r²SCAN+rVV10 predicts that orthorhombic BiMgCs (No. 62) has a minimum anti-site pair energy of 1.76 eV. r²SCAN+rVV10 predicts that a (112) slab of orthorhombic AgBa₂O₃ (No. 71) has a specific surface energy of 0.92 J/m^2. r2SCAN meta-GGA predicts that hexagonal Zr₅Sb₃N (No. 193) has a formation energy of -1.05 eV per atom. r2SCAN meta-GGA gives a (110) slab of cubic Au₁₂Ti (No. 204) a work function Φ of 4.73 eV. DFT (PBEsol) gives RbZn4SbTe3O16 (P2/m) a ⟨γ⟩_Wulff of 0.39 J/m^2, a fractional area of the dominant set of symmetry-equivalent faces on the Wulff polyhedron of 41 %, an equilibrium morphology flatness of 1.41, an elongation of the crystal's equilibrium form of 2.78 and an energy of formation for a particle 5 nanometres in size of -1.218 eV per atom. r2SCAN meta-GGA gives rhombohedral TiAlLaBaO₆ (No. 146) a formation energy of -3.47 eV per atom. HSE06 hybrid DFT predicts that Er2V2O7 (Fd-3m) (remark: 4f moments left out) has a net magnetization of 0.18 μ_B/atom. r2SCAN meta-GGA predicts that orthorhombic Sr₆GeAsN₂ (No. 31) (remark: the magnetic order is undecided) has a site magnetic moment (max.) of 0.14 μ_B, a Js of 0.02 T, an absolute value of the spin polarization at EF of 38 % and an energy by which FM order is favored over the best competing order of 1 meV per magnetic atom.